Calculated properties

Compound	Symmetry	System	Functional	Remark	Result
Ag2Au4Pd5	P-1	substitutional Cu on the Ag site (Cu_Ag), 1/6 substitution	HSE06	-	average DOS within approximately ±0.4 eV of the Fermi level 0.303 states/eV per atom
NiV3Ta2	R-3m	substitutional Mo on the Ta site (Mo_Ta), 1/8 substitution	optB88-vdW	-	average DOS within approximately ±0.4 eV of the Fermi level 1.154 states/eV per atom
Sn2TaS2Se4	P3m1	neutral Ta vacancy (V_Ta), 36-atom supercell	r²SCAN	-	average DOS within approximately ±0.4 eV of the Fermi level 0.214 states/eV per atom
InVTiC	P63mc	neutral C vacancy (Vac_C), 32-atom supercell	r²SCAN	doubtful: the cells may be in different spin or electronic states, so their differences needn't come from the stated change	average DOS within approximately ±0.4 eV of the Fermi level 0.526 states/eV per atom; total spin magnetic moment of the cell 5.713 Bohr magnetons
NiYLa2	P4mm	-	HSE06	-	average DOS within approximately ±0.4 eV of the Fermi level 0.999 states/eV per atom
Ir3NbY2	P63/mmc	substitutional Ta on the Y site (Ta_Y), 1/12 substitution	r²SCAN	-	average DOS within approximately ±0.4 eV of the Fermi level 0.649 states/eV per atom
Ag3Sc2	I4/mmm	neutral Sc vacancy (V_Sc), 25-atom supercell	OFR2	-	average DOS within approximately ±0.4 eV of the Fermi level 0.661 states/eV per atom
Al2LaC2	P-3m1	neutral C vacancy (V_C), 30-atom supercell	r²SCAN	-	average DOS within approximately ±0.4 eV of the Fermi level 0.252 states/eV per atom
Fe3C	Pnma	-	MVS	-	average DOS within approximately ±0.4 eV of the Fermi level 0.594 states/eV per atom; spin polarization P close to the Fermi level -46.47 %; maximum spin magnetic moment on a single atom 2.396 Bohr magnetons
A15 Cr	-	Sc at a substitutional site (Sc_Cr) (12-fold site), 1/32 substitution	r²SCAN	-	average DOS within approximately ±0.4 eV of the Fermi level 0.823 states/eV per atom
mitrofanovite Pt3Te4	-	substitutional vanadium on the Pt site (next to 3 Pt and 3 Te), 1/12 substitution	HSE12s	-	average DOS within approximately ±0.4 eV of the Fermi level 0.272 states/eV per atom
MnSrSb2	P4/nmm	substitutional Sn on the Sb site (Sn_Sb) (8-fold site), 1/16 substitution	rVV10	not the ground state	average DOS within approximately ±0.4 eV of the Fermi level 0.770 states/eV per atom; spin polarization P close to the Fermi level -19.20 %; total spin magnetic moment of the cell 31.9 Bohr magnetons; maximum spin magnetic moment on a single atom 3.711 Bohr magnetons
NiMoSrP2	I-4m2	neutral C interstitial (C_i), 25-atom supercell	rev-vdW-DF2	-	average DOS within approximately ±0.4 eV of the Fermi level 0.478 states/eV per atom
Bi2AgPtO6	R3	-	MGGAC	-	average DOS within approximately ±0.4 eV of the Fermi level 0.282 states/eV per atom
InHf2N	P63/mmc	substitutional Zr on the Hf site (Zr_Hf), 1/16 substitution	HSE06	-	average DOS within approximately ±0.4 eV of the Fermi level 0.288 states/eV per atom
MoTaN	P4/nmm	substitutional Ag on the Mo site (Ag_Mo), with 12.5% silver	r²SCAN	-	average DOS within approximately ±0.4 eV of the Fermi level 0.363 states/eV per atom
AlZn2Ba2	C2/m	-	r²SCAN	-	average DOS within approximately ±0.4 eV of the Fermi level 0.742 states/eV per atom
ScPt7	Fm-3m	neutral Pt vacancy (next to 10 Pt and 2 Sc), 32-atom cell	PBEsol	-	average DOS within approximately ±0.4 eV of the Fermi level 0.930 states/eV per atom
Pt5SSe5Te4	P3m1	-	HSE06+D3(BJ)	-	average DOS within approximately ±0.4 eV of the Fermi level 0.235 states/eV per atom
Pt2SnNbS8	C2/m	-	TM	-	average DOS within approximately ±0.4 eV of the Fermi level 0.210 states/eV per atom
Zr2Hf6CN7	Pmmm	neutral Hf vacancy (V_Hf) (site 1 of 4), 32-atom supercell	r²SCAN	-	average DOS within approximately ±0.4 eV of the Fermi level 0.241 states/eV per atom
AlGaNP	P-4m2	substitutional Pb on the Al site (Pb_Al), 1/8 substitution	r²SCAN+rVV10+SOC	-	average DOS within approximately ±0.4 eV of the Fermi level 0.062 states/eV per atom
Ga3Zn3Zr2	Pmmm	neutral Ga vacancy (V_Ga) (next to 2 Ga, 6 Zn and 4 Zr), 32-atom supercell	OFR2	-	average DOS within approximately ±0.4 eV of the Fermi level 0.334 states/eV per atom
BiTiHf	Pnma	-	rev-vdW-DF2	-	average DOS within approximately ±0.4 eV of the Fermi level 0.807 states/eV per atom